Computed values

We ran DFT-r2SCAN on one additional F atom incorporated in an amorphous Ti$_{35}$Al$_{15}$N$_{50}$ matrix (in one cell, at the highest saddle of the easiest endless path, with nearby atoms Al 1.82, Ti 2.06, Ti 2.26, Ti 2.30, Ti 2.49, Ti 2.60 Å away) (remark: a learned potential made the glass) and found that its imaginary vibrational frequency of F in the fixed host (lowest of three modes) is 122 cm⁻¹, its intermediate of the three vibrational eigenfrequencies of the F atom in a static host is 367 cm-1 and its vibrational frequency ν$_{max}$ of F (highest of 3 modes, fixed host) is 532 cm-1. We ran DFT-r2SCAN on one additional F atom incorporated in an amorphous Ti$_{37}$Al$_{27}$C$_{36}$ matrix (in one cell, at the highest saddle of the easiest endless path, with nearby atoms Al 1.78, Ti 2.06, Al 2.21 Å away) (remark: a learned potential made the glass) and found that its imaginary vibrational frequency of F in the fixed host (lowest of three modes) is 83 cm⁻¹, its intermediate of the three vibrational eigenfrequencies of the F atom in a static host is 175 cm-1 and its vibrational frequency ν$_{max}$ of F (highest of 3 modes, fixed host) is 493 cm-1.